First-principles data

Crystal  Space group  System  Theory  Substitution energy [eV]
Hf2S3Se  P3m1, no. 156  chlorine substitutional on sulfur (site 3 of 3), substitution level 1/12  PBE+D3(BJ)  -0.02